Computed values

Crystal & Space group & System & Theory & Nearest-neighbor distance averaged over all atoms [Å] & Film thickness (nucleus to nucleus) [Å] & Minimum atomic pair distance r_min [Å] \\
\hline
La2AuGe (110) surface & Fm-3m, cubic & 5.3 Å thick & DFT (r2SCAN) & 3.081 & 2.758 & 3.051 \\
CsScS2 (11-20) surface & P63/mmc, hexagonal & 7.7 Å thick & hybrid DFT (HSE06) & 2.704 & 7.285 & 2.426 \\
In6PSb5 (100) surface & C2, monoclinic & 20.4 Å thick & DFT (r2SCAN) & 2.723 & 18.83 & 2.546 \\
YAgAl4Ge2 (10-10) surface & R-3m, rhombohedral & 3.6 Å thick & DFT (r2SCAN) & 2.568 & 4.610 & 2.437 \\